Calculations on TlAsO2(110) in Pbcm with r²SCAN (remark: perhaps lowered by a distortion) yield a surface energy of 0.18 J/m2.
With r²SCAN, we obtain for the (105) surface of Th2SnN2 in I4/mmm a surface energy of 0.84 J/m2.
With r²SCAN, we obtain for ScTiB4(0001) in P6/mmm a surface energy of 3.47 J/m2.
With r²SCAN, we obtain for BaMg4Si3(102) in P4/mmm a surface energy of 0.76 J/m2.
With RPBE, we obtain for KPbBi(100) in Imm2 (remark: perhaps lowered by a distortion) a surface energy of 0.15 J/m2.
With r²SCAN, we obtain for the (11-20) surface of OsB in P-6m2 a surface energy of 3.56 J/m2.
Calculations on ZnSe(11-23) in P63mc with r2SCAN+rVV10 (remark: perhaps lowered by a distortion) yield a surface energy of 0.68 J/m2. In the lab, ZnSe (F-43m) shows a surface energy of 0.6 J/m² ((110) face, fracture energy, fracture experiments).
Calculations on ordered MgTe0.5Se0.5(01-15) in R3m with r2SCAN+rVV10 (remark: may be polar) yield a surface energy of 0.67 J/m2.
Calculations on Sr2Cu3Sn5(121) in Ibam with r²SCAN yield a surface energy of 0.64 J/m2.
With r²SCAN, we obtain for BaGe7N10(100) in Pc (remark: may be polar) a surface energy of 1.75 J/m2.
With r²SCAN, we obtain for Eu3HgO(110) in Pm-3m a surface energy of 0.70 J/m2.
With r²SCAN, we obtain for Pt3Ge2(110) in Cmcm a surface energy of 1.01 J/m2.
Calculations on Er4OsBr4(010) in C2/c with r²SCAN yield a surface energy of 0.20 J/m2.
With r2SCAN+U+rVV10, we obtain for Mg3FeO4(11-2) in C2/m a surface energy of 1.18 J/m2.
With r2SCAN+rVV10, we obtain for the (130) surface of ThTaB4 in Cmmm a surface energy of 2.73 J/m2.
With r²SCAN, we obtain for Sr6ZrO8(111) in Fm-3m a surface energy of 1.23 J/m2.